HSE06 run on polar orthorhombic (Pca21) HfO₂ with Sr on 6.25% of the cation sites and compensating vacancies on 3.12% of the O sites, with the dopants filling adjacent cation planes in turn, normal to the polar phase's b axis, Hf₃₀Sr₂O₆₂ supercell, cell shape and volume relaxed to zero stress (remark: not checked against measurements) finished: mean optical permittivity = 4.31
HSE06 run on SnPd₅P in No. 123, crystal structure from r2SCAN finished: product ρλ of resistivity and mean free path (constant mean free path, along a) = 15.1 ×10⁻¹⁶ Ω m², product ρλ of resistivity and mean free path (constant mean free path, along c) = 13.8 ×10⁻¹⁶ Ω m², product ρλ of resistivity and mean free path (constant mean free path, from the conductivity's mean over directions) = 14.7 ×10⁻¹⁶ Ω m²